{"formula": "protonolysis reaction Pt(CH3)(NH2)(CO)2(g) + NH3(g) → Pt(NH2)2(CO)2(g) + CH4(g)", "xc": "r2SCAN-D4//ωB97X-D3(BJ)", "remark": "the same calculation in ωB97M-V missed its lab check on activation energies", "activation enthalpy at 298 K (from separated reactants, singlet path) [kJ/mol]": 185.5}
{"formula": "amorphous oxide with a metal composition of In:Ga:Zn = 1:2:1", "case": "O atom (bonded to 1 In, 2 Ga and 1 Zn; 3.57 Å from the defect) at interstitial H (charge -1; as H on metal; nearest metals Ga at 1.6 Å, Ga at 2.7 Å, Ga at 2.9 Å, Zn at 3.2 Å and Zn at 3.4 Å)", "xc": "LAK on r2SCAN geometries", "remark": "such values missed their lab check; a learned potential made the glass; usually not the lowest form at this charge", "quadrupole coupling C_Q of ¹⁷O [MHz]": -1.17}
{"formula": "ZnInGaO4", "sg": "R3m", "case": "Mn on Zn's site, ordered model, charge +3, 2 unpaired electrons", "xc": "r2SCAN", "displacement of Mn from the lattice site [Å]": 0.03}
{"formula": "CoSi2", "sg": "No. 225", "case": "point defect Fe_{Si}", "xc": "RPBE on r2SCAN geometries", "remark": "not checked against measurements", "solution energy (against bulk Fe and bulk Si) [eV]": 0.82}
{"formula": "heavily zinc-doped AlP (F-43m, 1.5×10²¹ dopant atoms/cm³ on 6.25% of the aluminum sites)", "case": "without spin-orbit coupling, periodic arrangement of neutral dopant atoms, undoped bulk r2SCAN cell dimensions", "xc": "HSE06 on r2SCAN geometries", "remark": "not checked against measurements", "shift of the valence band edge on doping (aligned at the host's cores) [eV]": 0.194, "spectral weight kept by the valence band edge [%]": 91, "share of the valence band edge on Zn [%]": 4.3, "shift of the conduction band edge on doping (aligned at the host's cores) [eV]": 0.120, "spectral weight kept by the conduction band edge [%]": 99, "share of the conduction band edge on Zn [%]": 2.6}
{"formula": "an O vacancy with added 2 H near the interface of SiO2 on GaN(1-100)", "case": "0.7 Å into the amorphous SiO2 from interface 1", "xc": "r2SCAN", "remark": "one site in one model; one charge is only metastable; the passivant doesn't stay bonded at the defect; includes a wider rearrangement of the stack; the same calculation in HSE06 missed its lab check", "transition level above valence band of GaN (+4/+2) [eV]": -0.54, "transition level above valence band of GaN (+3/+2) [eV]": -1.88}
{"formula": "V2N", "sg": "No. 162", "case": "point defect Pd_{N}, lowest-energy inequivalent site", "xc": "RPBE on r2SCAN geometries", "remark": "not checked against measurements", "solution energy (against bulk Pd and N2) [eV]": 6.16}
{"formula": "TiSi2", "sg": "No. 180", "case": "(0001) cleavage, C40-type, cleavage between two mixed Ti–Si planes spaced 2.19 Å apart", "xc": "r2SCAN", "rigid separation energy (at a rigid opening of 1.05 Å) [J/m²]": 2.589, "rigid separation energy (at a rigid opening of 1.4 Å) [J/m²]": 3.112, "rigid separation energy (at a rigid opening of 1.9 Å) [J/m²]": 3.509, "rigid separation energy (at a rigid opening of 2.6 Å) [J/m²]": 3.696, "rigid separation energy (at a rigid opening of 3.6 Å) [J/m²]": 3.782, "rigid separation energy (rigidly separated, far apart) [J/m²]": 3.809}
{"formula": "Zn at the coincidence interface of Ru(0001) with O-terminated α-quartz SiO2(0001)", "case": "substituting for Ru 0.8 Å from the interface plane, one solute atom per 0.82 nm², matched at 13:4 surface cells, rotated by 13.9°, SiO2 strained by -0.9% and -0.9%", "xc": "r2SCAN", "remark": "not checked against measurements; an idealized interface, with no sites tried inside the SiO2; may depend strongly on the coverage", "segregation energy from a substitutional site in bulk Ru (negative if bound) [eV]": -1.01}
{"formula": "wurtzite GaN", "case": "B_{Ga}–B_{Ga} complex, charge +1, C1 symmetry, local vibrational mode: the 11th highest of 13 found about its light atoms, in a phonon gap", "xc": "r2SCAN", "remark": "further local modes may be missing", "share of the mode's kinetic energy (on the defect's B with the shorter distance to its nearest N)": 0.24, "share of the mode's kinetic energy (on an N 1.53 Å from the defect's B)": 0.18, "share of the mode's kinetic energy (on an N 1.52 Å from the defect's B, the higher in share of 2 such)": 0.17, "share of the mode's kinetic energy (on an N 1.52 Å from the defect's B, the lower in share of 2 such)": 0.17, "angle of the motion from the c axis (for the defect's B with the shorter distance to its nearest N) [degrees]": 44}
{"formula": "dissociation of N,N'-dimethylacetamidinate from TiCl3(Me-amd) in the gas phase", "case": "Me-amd: N,N'-dimethylacetamidinato", "xc": "PBE0-D3(BJ)//ωB97X-D3(BJ)", "remark": "not checked against measurements", "bond dissociation energy at 0 K [eV]": 3.46}
{"formula": "SiH3N(CH3)2* scission to SiH2N(CH3)2* + H* on Si-terminated PtSi (011) (axis convention b < a < c) precovered by 6.3 Cl nm⁻²", "case": "1.58 nm² surface supercell", "xc": "harmonic transition-state theory on r2SCAN+rVV10//rev-vdW-DF2", "remark": "the same calculation in rev-vdW-DF2 missed its lab check on clean surfaces' barriers; may be too fast, as any rise to the separated fragments isn't counted", "log10 of the forward rate constant in s⁻¹ (200 °C)": 0.6, "log10 of the forward rate constant in s⁻¹ (300 °C)": 2.3, "log10 of the forward rate constant in s⁻¹ (400 °C)": 3.5, "log10 of the reaction probability per collision from the gas (300 °C, if the layer doesn't block it)": -11.3}